Simulation summary

## AlAg2 in Pmmn, under biaxial strain of -1% in the (001) plane
HSE06 results
calculated Eg: 0.0 eV

## SnGeSSe in P21/m, under biaxial strain of +1% in the (001) plane
SCAN results
calculated Eg: 1.1 eV

## coesite (silica) in C2/c, under biaxial strain of -1% in the (100) plane
GW (G0W0@r²SCAN) results
calculated Eg: 9.1 eV
experimental value: unstrained SiO2 (amorphous, fused silica): band gap = 9.0 eV (298 K)

## Cl in Cmce, at 1.5 GPa
RS-DDH results
calculated Eg: 5.2 eV